According to DFT (r2SCAN), LaPtZn4 intermetallic (Pmma, no. 51) has a nearest neighbours (Pt–Zn) of 2.43 Å, a nearest neighbours (Zn–Zn) of 2.79 Å and a nearest neighbours (La–Pt) of 2.89 Å.
At the DFT (r2SCAN) level, Cs2Sn(IO3)6 (R-3, no. 148) shows a nearest neighbours (I–O) of 1.79 Å, a nearest neighbours (Sn–O) of 2.05 Å and a nearest neighbours (Cs–O) of 3.14 Å.
At the r2SCAN+rVV10 level, La6NiAs2 (P-62m) shows a nearest neighbours (La–Ni) of 2.87 Å and a nearest neighbours (La–As) of 3.22 Å.
According to DFT (r2SCAN), NiPdGaAl intermetallic (P4mm, no. 99) has a nearest neighbours (Ni–Ga) of 2.49 Å, a nearest neighbours (Ni–Al) of 2.50 Å and a nearest neighbours (Pd–Al) of 2.62 Å.
At the DFT (r2SCAN) level, Zr2Ti2GeSi (P4mm, no. 99) shows a nearest neighbours (Ti–Si) of 2.68 Å, a nearest neighbours (Ti–Ge) of 2.72 Å, a nearest neighbours (Zr–Si) of 2.80 Å and a nearest neighbours (Zr–Ge) of 2.81 Å.
According to DFT (r2SCAN), YRhAg2 (P4/mmm) has a nearest neighbours (Ag–Ag) of 2.83 Å and a nearest neighbours (Y–Rh) of 2.83 Å.
At the DFT (r2SCAN) level, Sc4Co3Ga intermetallic (P4/mmm, no. 123) shows a nearest neighbours (Sc–Co) of 2.74 Å and a nearest neighbours (Sc–Ga) of 2.84 Å.
According to r2SCAN+rVV10, SrGdCuTe2Se (Cmcm, no. 63) has a nearest neighbours (Cu–Se) of 2.54 Å, a nearest neighbours (Cu–Te) of 2.62 Å, a nearest neighbours (Gd–Se) of 2.88 Å and a nearest neighbours (Sr–Se) of 3.14 Å.
According to DFT (r2SCAN), LaAl2CmO6 (Imm2, no. 44) has a nearest neighbours (Al–O) of 1.90 Å, a nearest neighbours (Cm–O) of 2.39 Å and a nearest neighbours (La–O) of 2.42 Å.
At the r2SCAN+U level, Cr2TcAsO6 (P1, no. 1) shows a nearest neighbours (As–O) of 1.80 Å, a nearest neighbours (Tc–O) of 1.90 Å and a nearest neighbours (Cr–O) of 1.95 Å.
At the r2SCAN+rVV10 level, Ba6Pt2Cu (C2/m) shows a nearest neighbours (Ba–Pt) of 3.08 Å and a nearest neighbours (Ba–Cu) of 3.20 Å.
At the r2SCAN+rVV10 level, C26H24Br2CoN4O8 (P-1, no. 2) shows a nearest neighbours (C–Br) of 1.90 Å and a nearest neighbours (Co–O) of 2.07 Å.
At the DFT (r2SCAN) level, Y6GeS5 (C2/m, no. 12) shows a nearest neighbours (Y–Ge) of 2.79 Å and a nearest neighbours (Y–S) of 2.80 Å.
At the DFT (r2SCAN) level, Mg14MnZn intermetallic (Amm2, no. 38) shows a nearest neighbours (Mg–Mn) of 2.98 Å, a nearest neighbours (Mg–Zn) of 2.98 Å and a nearest neighbours (Mg–Mg) of 3.03 Å.
At the r2SCAN+U level, the thallium mercury chromium fluoride TlHgCrF6 (P312, no. 149) shows a nearest neighbours (Cr–F) of 1.92 Å, a nearest neighbours (Hg–F) of 2.32 Å and a nearest neighbours (Tl–F) of 2.78 Å.
According to DFT (r2SCAN), the thallium magnesium tin fluoride Tl4Mg3SnF12 (Im-3m, no. 229) has a nearest neighbours (Mg–F) of 1.91 Å, a nearest neighbours (Sn–F) of 2.32 Å and a nearest neighbours (Tl–F) of 2.99 Å.